Computed values

Task: estimate the r2SCAN shifted to the HSE06 gap result for Cu$_{2}$MnSnTe$_{2}$S$_{2}$ (C2, No. 5).
Answer: RI at 589 nm (vibration direction 32° from a) 2.98, index of refraction for b-polarized light (589 nm) 3.07 and refractive index (589 nm, 58° from c) 3.59